DFT results

Compound, Case, Functional, Remark, Adsorption energy before reaction (negative if bound) [eV], Reaction energy (from the separated reactants to the separated products) [eV], "Reaction energy (from the separated reactants to the adsorbed products, before desorption) [eV]", Desorption energy of the gaseous product [eV]
OH-terminated α-cristobalite SiO2(101) with 4.9 OH nm⁻² as single silanols, "reaction Y-O-H* + ZnEt2 → Y-O-ZnEt* + C2H6 (next cycle's ligand exchange; following O-H* + YCp3 → O-Y(C5H5)2* + CpH and then O-Y(C5H5)2* + H2O → O-Y(C5H5)(OH)* + CpH and then O-Y(C5H5)(OH)* + H2O → O-Y(OH)2* + CpH; the grafted Y is bonded to three O and one OH of the surface), A_cell = 1.63 nm²", RPBE//r2SCAN+rVV10, "not checked against measurements; a surface group had already gained or lost an atom, unlike in the equation; the reference surface relaxed to a lower form; the starting fragment isn't quite the equation's", 0.26, -0.72, -0.47, -0.25